First-principles data

Within DFT-r2SCAN, BaY2MnS5 (I4/mcm) (at 300 K) is found to have a cutoff frequency for 50% of the phonon heat transport of 44 cm^-1 and a cutoff frequency for 90% of the phonon heat transport of 154 cm^-1.
Within DFT-r2SCAN, ZnInCrS4 (Imma) (at 600 K) is found to have a cutoff frequency for 50% of the phonon heat transport of 42 cm^-1 and a cutoff frequency for 90% of the phonon heat transport of 130 cm^-1.
Within r2SCAN+rVV10, α-ZnCl2 (at 300 K) is found to have a cutoff frequency for 50% of the phonon heat transport of 37 cm^-1 and a cutoff frequency for 90% of the phonon heat transport of 95 cm^-1.
Within DFT-r2SCAN, V3S4 (P63/m) (at 600 K) is found to have a cutoff frequency for 50% of the phonon heat transport of 70 cm^-1 and a cutoff frequency for 90% of the phonon heat transport of 124 cm^-1.